formula & symmetry & case & theory & electronic density of states near the Fermi level (within about 0.4 eV) [states/eV per atom] \\
\hline
IrCuAl$_2$ & P4/mmm, tetragonal & Zn substituting for Al (ZnAl), doped with 12.5% zinc & DFT-r2SCAN & 0.248 \\
CaHgBi & F-43m & - & vdW-DF & 0.545 \\